According to HSE03, monoclinic ZrVS4(010) surface in Pc (film thickness 12.0 Å) has an ionization potential of 6.12 eV. At the mTASK level, trigonal In5AlAs6(10-10) surface in P31m (film thickness 12.7 Å) shows an ionization potential of 5.17 eV. At the r²SCAN+D3(BJ) level, monoclinic La2ZnIrO6(010) surface in P21/c (film thickness 8.6 Å) shows an ionization potential of 4.67 eV. At the HSE06 level, tetragonal Rb2NiBr5(100) surface in I4mm (film thickness 11.1 Å) shows an ionization potential of 6.94 eV. According to r²SCAN+rVV10, a 2D form of monoclinic tellurium trioxide in C2/m (2L) has an ionization potential of 9.61 eV. According to PBEsol+D3(BJ), a sheet of InSiTe3 has an ionization potential of 5.28 eV. At the HSE06 level, orthorhombic Lu2S2Te(010) surface in Immm (film thickness 13.1 Å) shows an ionization potential of 5.95 eV. According to HSE06, orthorhombic Hg2Zn3S2Te3(010) surface in Imm2 (film thickness 4.2 Å) has an ionization potential of 5.13 eV.